{"formula": "In3Ga2P5", "sg": "Imm2", "xc": "PBEsol", "directionally averaged hole effective mass (harmonic mean) [mₑ]": 0.158, "VRH shear modulus G [GPa]": 38.79, "Young's modulus E in the Hill approximation [GPa]": 98.85, "Hill-averaged Poisson ratio": 0.274, "Vickers hardness (empirical model) [GPa]": 5.857}
{"formula": "MgZr3Pd12", "sg": "P4/mmm", "case": "neutral Pd vacancy (site 2 of 5), 32-atom cell", "xc": "r²SCAN", "mean outward NN displacement Δr around the defect [Å]": -0.032, "maximum change in position of a host atom [Å]": 0.052}
{"formula": "Nb2WTiC4", "sg": "R3m", "case": "(11-20) surface, 6.2 Å film", "xc": "PBEsol", "surface energy [J/m^2]": 3.31}
{"formula": "Zn6Au3La2", "sg": "#157", "case": "neutral point defect V_Zn (8-fold site), vs. pure elements, 33 atoms/cell", "xc": "PBEsol", "ΔE_f [eV]": 0.90}
{"formula": "Zr4Sr3BaO12", "sg": "#6", "case": "point defect La_Zr (site 1 of 2), substituted fraction x = 1/8", "xc": "r²SCAN+D3(BJ)-ATM", "net spin magnetization integrated over the cell [Bohr magnetons]": 1, "maximum spin magnetic moment on a single atom [Bohr magnetons]": 0.165}
{"formula": "GaVO2(11-20) surface", "sg": "#166", "case": "4.1 Å thick", "xc": "PBEsol", "work function φ [eV]": 3.73}
{"formula": "Ga2In3P4Sb", "sg": "#8", "xc": "PBEsol", "average volume per atom [A^3/atom]": 24.9}
{"formula": "Sn2NiAuBa(100) surface", "sg": "#129", "case": "4.7 Å thick", "xc": "LDA", "remark": "doubtful: it includes the strain energy of another functional's geometry", "surface energy [J/m^2]": 0.80}
{"formula": "Ga2YSb", "sg": "#123", "case": "neutral point defect Y_Sb, 32-atom supercell", "xc": "r²SCAN", "mean outward NN displacement Δr around the defect [Å]": -0.004, "maximum change in position of a host atom [Å]": 0.196}
{"formula": "Ti5ScN6", "sg": "#12", "case": "point defect C_N (site 2 of 2), substituted fraction x = 1/24", "xc": "PET-OMat-S (machine-learned potential)", "ΔE_sub [eV]": 1.79}
{"formula": "V2W7", "sg": "P-3m1", "case": "(10-10) surface, 11.4 Å film", "xc": "r²SCAN", "surface energy [J/m^2]": 3.68}
{"formula": "Al5Ru6P", "sg": "#12", "xc": "r²SCAN", "a [Å]": 7.262, "lattice constant b [Å]": 12.55, "unit-cell parameter c [Å]": 4.184}
{"formula": "TiPbO3(010) surface", "sg": "#12", "case": "3.8 Å thick", "xc": "r²SCAN", "E_vac − E_VBM [eV]": 5.79, "expt.": "TiPbO3 (P4mm): ionisation energy = 6.9 eV (valence band maximum relative to vacuum)"}
{"formula": "Cs2NaMnH6", "sg": "P-3m1", "xc": "r²SCAN+rVV10", "remark": "doubtful", "directionally averaged hole effective mass (harmonic mean) [mₑ]": 7.074}
{"formula": "BiAgSr(11-20) surface", "sg": "#186", "case": "7.3 Å thick", "xc": "HISS", "remark": "doubtful: it includes the strain energy of another functional's geometry", "surface energy [J/m^2]": 0.64}
{"formula": "PbAg2Br4(110) surface", "sg": "#12", "case": "12.7 Å thick", "xc": "vdW-DF2", "CBM depth below vacuum [eV]": 4.36}
{"formula": "In2PdY6", "sg": "#189", "case": "neutral point defect In_i, vs. pure elements, 27 atoms/cell", "xc": "PET-OMat-S (machine-learned potential)", "ΔE_f [eV]": 0.63}
{"formula": "Al4CuAgNi2", "sg": "#25", "xc": "r²SCAN", "theoretical band-gap energy [eV]": 0.00}
{"formula": "HfUCsTe5", "sg": "#51", "xc": "PBEsol", "density ρ [g/cm^3]": 7.476, "average nearest-neighbour interatomic distance [Å]": 3.068, "a [Å]": 6.188, "lattice constant b [Å]": 8.284, "unit-cell parameter c [Å]": 10.29, "average distance d_avg from Hf to the 8 nearest atoms [Å]": 2.930}
{"formula": "Ag2IrY3(10-10) surface", "sg": "#164", "case": "17.1 Å thick", "xc": "PBEsol", "work function φ [eV]": 3.35}
{"formula": "BiSnIn(100) surface", "sg": "#107", "case": "7.2 Å thick", "xc": "PBEsol", "surface energy [J/m^2]": 0.37}
{"formula": "MgGaSnN3", "sg": "Cc", "case": "neutral Sn vacancy, 36-atom cell", "xc": "HSE06", "theoretical HOMO-LUMO gap [eV]": 1.085, "net spin magnetization integrated over the cell [Bohr magnetons]": 4, "maximum spin magnetic moment on a single atom [Bohr magnetons]": 0.697}
{"formula": "Al2In2N3P", "sg": "#156", "xc": "HSE06", "electronic DOS in a window of about ±0.2 eV centered on the Fermi energy [states/eV per atom]": 0.100}
{"formula": "Ra2GeO4", "sg": "#139", "xc": "r²SCAN+D3(BJ)", "directionally averaged hole effective mass (harmonic mean) [mₑ]": 1.432}
{"formula": "PbHgEu(10-10) surface", "sg": "#186", "case": "12.9 Å thick", "xc": "HSEsol", "theoretical band-gap energy [eV]": 0.00}
{"formula": "TaNb2MoGe8", "sg": "Pm", "case": "Al substituting for Ge (site 1 of 8), 1 in 16", "xc": "HSE06", "electronic DOS in a window of about ±0.4 eV centered on the Fermi energy [states/eV per atom]": 0.396}
{"formula": "GaAlZn8", "sg": "#12", "xc": "r²SCAN", "remark": "doubtful: the cell and its end members may not have kept one structure", "excess enthalpy over a mechanical mixture of R-3m Zn4Al and R-3m Zn4Ga [meV/atom]": 1.271}
{"formula": "Pt2FeV", "sg": "#123", "case": "neutral antisite vanadium on the Fe sublattice, 32-atom supercell", "xc": "SOGGA", "remark": "doubtful", "electronic DOS in a window of about ±0.4 eV centered on the Fermi energy [states/eV per atom]": 0.892, "spin polarization P close to the Fermi level [%]": -50.09, "net spin magnetization integrated over the cell [Bohr magnetons]": 9.351, "maximum spin magnetic moment on a single atom [Bohr magnetons]": 2.729}
{"formula": "Ga5InP4As2", "sg": "#8", "case": "point defect Cd_Ga (site 4 of 5), substituted fraction x = 1/15", "xc": "r²SCAN+SOC", "remark": "doubtful: it includes the strain energy of another functional's geometry", "ΔE_sub [eV]": 1.34}
{"formula": "NiMoTiHf(110) surface", "sg": "#216", "case": "8.8 Å thick", "xc": "r²SCAN", "theoretical band-gap energy [eV]": 0.00}
{"formula": "Ta(0001) surface", "sg": "#194", "case": "9.3 Å thick", "xc": "r²SCAN", "work function φ [eV]": 3.28, "expt.": "Ta (bcc, Im-3m): work function = 4.25 eV (thermal work function)"}
{"formula": "Au3CuIn2Sn6", "sg": "P-3m1", "xc": "PET-MAD-S 1.6 (machine-learned potential)", "c44 [GPa]": 11.09, "Hill-averaged Poisson ratio": 0.402, "longitudinal wave velocity of the polycrystalline aggregate [km/s]": 2.907, "isotropic aggregate V_S [km/s]": 1.176, "Debye temperature from elastic wave velocities [K]": 137.2}